DFT results

With Boltzmann equation in PET-MAD, on a structure that the potential relaxed and DFT didn't, we obtain for Tl2Cu2Sn3Se8 (C2/m) (temperature: 300) a κ-weighted median phonon MFP (MLIP, BTE, 300 K) of 3.9 nm.
With Boltzmann equation in PET-MAD (on a structure that the potential relaxed and DFT didn't), we obtain for NaKS (P4/nmm, no. 129) (temperature: 300) a κ-weighted median phonon MFP (MLIP, BTE, 300 K) of 9.7 nm.
With Boltzmann equation in PET-MAD, on a structure that the potential relaxed and DFT didn't, we obtain for Bi₆TeO₁₂ (R3̄, no. 148) (temperature: 300) a κ-weighted median phonon MFP (MLIP, BTE, 300 K) of 20.8 nm.
With Boltzmann equation in PET-MAD (on a structure that the potential relaxed and DFT didn't), we obtain for Li2NiF6 (P312) (temperature: 300) a κ-weighted median phonon MFP (MLIP, BTE, 300 K) of 6.6 nm.